First-principles data

At the PBEsol level, AlRh (P3m1, no. 156) shows a room-temperature resistivity of 12 μΩ-cm.

At the r²SCAN level, rock-salt SeY (Fm-3m, no. 225) shows a room-temperature resistivity of 44 μΩ-cm.

According to PBEsol, L12 YPt3 (Pm-3m) (+1% biaxial strain in the (001) plane) has a room-temperature resistivity of 15 μΩ-cm.

At the PBEsol level, CHfNTi (P4/mmm, no. 123) (using the HfZrCN cell parameters) shows a room-temperature resistivity of 30 μΩ-cm.

At the r²SCAN level, MoZr (Pm-3m, no. 221) (using the TiMo cell parameters) (remark: doubtful) shows a room-temperature resistivity of 19 μΩ-cm.

According to PBEsol, tetragonal WMoCuAl5 (P4/mmm) (remark: doubtful) has a room-temperature resistivity of 24 μΩ-cm.

In experiments on Sr (Fm-3m), the resistivity is 13.2 μΩ cm (293 K). At the PBEsol level, Sr (Im-3m) shows a room-temperature resistivity of 21 μΩ-cm.

As measured, Ag (Fm-3m) at ambient pressure has a resistivity of 1.6 μΩ cm (300 K). At the r²SCAN level, Ag (Fm-3m) (at 1.5 GPa) shows a room-temperature resistivity of 2 μΩ-cm.